Compound & Space group & System & Method & Density of states within about 0.4 eV of the Fermi level [states/eV per atom] \\
\hline
L12 Cu3Pt & - & Na substituting for Pt (Na_{Pt}), dopant: Na, 25% & rVV10 & 0.361 \\
trigonal In3Ag3Ni4 & P-3m1 & neutral missing Ag atom (v_{Ag}) (11-fold site), simulation box of 30 atoms & DFT (PBEsol) & 0.605 \\
Ru & R-3m & neutral H interstitial, 36-atom cell & r2SCAN meta-GGA & 0.840 \\
AuAg3In & R3m & Mg substituting for In, 1 in 7 & DFT (PBEsol) & 0.308 \\